Calculated properties

compound & system & theory & remark & stable charge q between the valence and conduction band edges of a-InGa₃Zn₂O₈ [e] \\
\hline
interstitial H near the interface of amorphous Al2O3 on amorphous InGa3Zn2O8 & 0.6 Å into the amorphous Al2O3 from interface 1, bonded to 1 O at charge +1, bonded to 2 O at charge -1 & HSE06 & one site in one model; shallow levels aren't counted & 1 \\
Al_Ga near the a-HfO₂/a-InGa₃Zn₂O₈ interface & d_int = 1.1 Å (in a-InGa₃Zn₂O₈, from interface #1) & HSE06 & one site in one model; shallow levels aren't counted & 0.00 \\